Simulation summary

(111) surface of diamond fully terminated with equal numbers of chlorine, fluorine and hydrogen atoms / PBEsol / grafting energy 0.861 eV per site